| formula | system | method | remark | ⟨E_ads⟩ per F, reference HF(g) − ½ H₂(g), negative if exothermic [eV] |
|---|---|---|---|---|
| atomic F overlayer on Ti₅Si₃(0001) with mixed Si/Ti termination | 4.2 × 10¹⁴ F atoms/cm² | r2SCAN+rVV10 on rescaled rev-vdW-DF2 geometries | the same calculation in rev-vdW-DF2 missed its lab check on pure metals; the slab may have a lower magnetic state | -2.26 |